First-principles data

Within r²SCAN, Sn substituting for Si at the (112)[1-10] symmetric tilt grain boundary in C11b MoSi2 (substituting on the most compressed Si site, one solute atom per 0.82 nm²) (remark: not checked against measurements) is found to have a segregation energy from substitutional solution in the MoSi$_2$ bulk (negative when the solute is bound) of 0.38 eV.